Simulation summary

the reaction Ru(cyclo[C(CH(CH3)2)CHCHC(CH2)CHCH])* → Ru* + cyclo[C(CH(CH3)2)CHCHC(CH2)CHCH]* on Ru(0001); optB88-vdW//rev-vdW-DF2 (remark: the same calculation in rev-vdW-DF2 missed its lab check); intrinsic activation energy of the surface step, from the adsorbed reactant 0.34 eV
the reaction CH3N* → CH2N* + H* on Co/Si-terminated CoSi(100); optB88-vdW//rev-vdW-DF2 (remark: the same calculation in rev-vdW-DF2 missed its lab check); intrinsic activation energy of the surface step, from the adsorbed reactant 0.75 eV
I atom transfer from adsorbed SiF₂I₂ to the Si-terminated NbSi₂(101̄2) surface, leaving SiF₂I*; RPBE//rev-vdW-DF2 (remark: the saddle is mainly another motion than the bond's breaking; the reactant is unbound in this method, so this means little); intrinsic activation energy of the surface step, from the adsorbed reactant 0.25 eV
I atom transfer from adsorbed SiF₃I to the Si-terminated TaSi₂(101̄2) surface, leaving SiF₃*; r2SCAN+rVV10//rev-vdW-DF2 (remark: the same calculation in rev-vdW-DF2 missed its lab check); intrinsic activation energy of the surface step, from the adsorbed reactant 0.29 eV; transition-state level on the energy profile, with the gas-phase reactant as zero -0.08 eV
the reaction Al(dmap)(CH3)2* → Al(dmap)(CH3)* + CH3* on Al-terminated θ-CuAl2(001), dmap: 1-dimethylamino-2-propoxide; r2SCAN+rVV10//rev-vdW-DF2 (remark: the same calculation in rev-vdW-DF2 missed its lab check); intrinsic activation energy of the surface step, from the adsorbed reactant 0.30 eV; transition-state level on the energy profile, with the gas-phase reactant as zero -1.49 eV
*CH₃CHCH₂ → *CH₂CHCH₂ + *H over Cu(111); optB88-vdW//rev-vdW-DF2 (remark: the same calculation in rev-vdW-DF2 missed its lab check); intrinsic activation energy of the surface step, from the adsorbed reactant 1.11 eV; transition-state level on the energy profile, with the gas-phase reactant as zero 0.64 eV
Al–ligand bond cleavage in adsorbed Al(N(CH₃)₂)3Cl yielding surface-bound Al(N(CH₃)₂)2Cl and N(CH₃)₂ fragments on Al-terminated RuAl(100); r2SCAN+rVV10//rev-vdW-DF2 (remark: the same calculation in rev-vdW-DF2 missed its lab check); intrinsic activation energy of the surface step, from the adsorbed reactant 0.70 eV
*CH₂CNHCH → *CH₂CNHC + *H over Co(0001); rev-vdW-DF2 (remark: this method missed its lab check); intrinsic activation energy of the surface step, from the adsorbed reactant 0.58 eV